## Ge_Ti substitutional defect in amorphous Ru$_{50}$Ti$_{50}$, unweighted average over sites
r2SCAN results
remark: not checked against measurements; a learned potential made the glass; only 1 site gave a value
substitutional defect formation energy (bulk Ge and bulk Ti reservoirs): 0.11 eV

## substitutional H at the Ti site 3.1 Å below the Si/Ti-terminated TiSi(210) surface, axes b < c < a, H sits at the side of the vacancy, whose formation is included
r²SCAN+rVV10 on rescaled rev-vdW-DF2 geometries results
remark: the same calculation in rev-vdW-DF2 missed its lab check on pure metals
defect formation energy of substitutional H at Ti site, referenced to gaseous ½ H$_2$ and elemental solid Ti: 3.21 eV
segregation energy ΔE$_{seg}$ referenced to a like site 5.1 Å beneath the surface (negative values favour this site): -0.24 eV

## Pd_Mo substitutional defect in amorphous Mo$_2$C, unweighted average over sites
r2SCAN results
remark: not checked against measurements; a learned potential made the glass
substitutional defect formation energy (bulk Pd and bulk Mo reservoirs): 0.61 eV

## In_Mo substitutional defect in amorphous Mo$_2$C, unweighted average over sites
RPBE on r²SCAN geometries results
remark: not checked against measurements; a learned potential made the glass
substitutional defect formation energy (bulk In and bulk Mo reservoirs): 1.72 eV

## Ag-substituted hexagonal MoSi$_2$(10$\bar{1}$1) (one Mo site, 2.4 Å below the Si-terminated surface)
BEEF-vdW on rescaled rev-vdW-DF2 geometries results
remark: the same calculation in rev-vdW-DF2 missed its lab check on pure metals; metastable, as a structure with a displaced host atom lies lower
reaction energy ΔE for host + Ag(s) → Ag-substituted host + Mo(s): 3.06 eV
segregation energy ΔE$_{seg}$ referenced to a like site 4.6 Å beneath the surface (negative values favour this site): -0.60 eV

## Rh in place of one Co atom 0.2 Å below the Al/Co-terminated CoAl(110) surface
RPBE on rescaled rev-vdW-DF2 geometries results
remark: the same calculation in rev-vdW-DF2 missed its lab check on pure metals
ΔE for host + Rh(s) → host with Rh replacing one Co + Co(s, ferromagnetic): -1.20 eV
segregation energy ΔE$_{seg}$ referenced to a like site 4.1 Å beneath the surface (negative values favour this site): -0.36 eV

## δ-Ni$_2$Si(100) slab in which one Si atom 3.5 Å below the Ni-terminated surface is replaced by Nb, indices refer to a cell with b < a < c
BEEF-vdW on rescaled rev-vdW-DF2 geometries results
remark: the same calculation in rev-vdW-DF2 missed its lab check on pure metals; the clean slab may be magnetic; metastable, as a structure with a displaced host atom lies lower
reaction energy ΔE for host + Nb(s) → Nb-substituted host + Si(s): 1.85 eV

## one Co atom filling a monovacancy 2.3 Å beneath the Ru(10$\bar{1}$1) surface
rev-vdW-DF2 results
remark: this method missed its lab check on pure metals; its moment differs between functionals, so its structure may too; a lower magnetic state may have been missed
substitutional defect formation energy E$_f$ (μ_Co from ferromagnetic bulk Co, μ_Ru from bulk Ru): 0.43 eV

## In substituting for one Ni atom at a depth of 4.3 Å in Al-terminated NiAl(100)
BEEF-vdW on rescaled rev-vdW-DF2 geometries results
remark: the same calculation in rev-vdW-DF2 missed its lab check on pure metals; the clean slab may be magnetic
substitutional formation energy E$_f$ (μ_In from gaseous InH$_3$ minus 3/2 H$_2$, μ_Ni from ferromagnetic solid Ni): 1.21 eV

## Zn substituted for one Ti atom 4.2 Å below the TiN(100) surface
r²SCAN+rVV10 on rescaled rev-vdW-DF2 geometries results
remark: the same calculation in rev-vdW-DF2 missed its lab check on pure metals
reaction energy ΔE for host + Zn(s) → Zn-substituted host + Ti(s): 3.99 eV

## Sb on Ni's site in amorphous Ni60Nb40, mean over sites
PBEsol on r²SCAN geometries results
remark: not checked against measurements; a learned potential made the glass; only 2 sites gave a value
substitutional defect formation energy (bulk Sb and bulk Ni reservoirs): 0.61 eV

## Al-terminated Al$_3$Ta(110) slab with Ir substituted at one Al site 1.1 Å below the surface
rev-vdW-DF2 results
remark: this method missed its lab check on pure metals
reaction energy ΔE for host + Ir(s) → Ir-substituted host + Al(s): -0.15 eV
segregation energy ΔE$_{seg}$ referenced to a like site 4.0 Å beneath the surface (negative values favour this site): -0.72 eV

## H in place of one Si atom in the top plane of the Si/Ti-terminated Ti5Si3(0001) surface, H sits at the side of the vacancy, whose formation is included
RPBE on rescaled rev-vdW-DF2 geometries results
remark: the same calculation in rev-vdW-DF2 missed its lab check on pure metals; not fully relaxed; metastable, as the impurity lies lower away from the site
defect formation energy of substitutional H at Si site, referenced to gaseous ½ H$_2$ and elemental solid Si: 1.50 eV
segregation energy ΔE$_{seg}$ referenced to a like site 5.1 Å beneath the surface (negative values favour this site): -1.50 eV

## Ni_Ti defect at a depth of 4.2 Å in Si-terminated C49-TiSi$_2$(021), a < c < b setting
BEEF-vdW on rescaled rev-vdW-DF2 geometries results
remark: the same calculation in rev-vdW-DF2 missed its lab check on pure metals; the real surface would probably be partly covered by its own adatoms
substitutional defect formation energy E$_f$ (μ_Ni from ferromagnetic bulk Ni, μ_Ti from bulk Ti): 2.53 eV
segregation energy ΔE$_{seg}$ referenced to a like site 4.5 Å beneath the surface (negative values favour this site): 0.03 eV

## In_Ta substitutional defect in amorphous Ta$_{75}$Si$_{25}$, unweighted average over sites
PBEsol on r²SCAN geometries results
remark: not checked against measurements; a learned potential made the glass
substitutional defect formation energy (bulk In and bulk Ta reservoirs): 1.23 eV

## single magnesium atom in place of Ni in the top plane of the ferromagnetic Ni (100) surface
BEEF-vdW on rescaled rev-vdW-DF2 geometries results
remark: the same calculation in rev-vdW-DF2 missed its lab check on pure metals
ΔE for host + Mg(s) → host with Mg replacing one Ni + Ni(s, ferromagnetic): -1.11 eV
segregation energy ΔE$_{seg}$ referenced to a like site 5.2 Å beneath the surface (negative values favour this site): -0.90 eV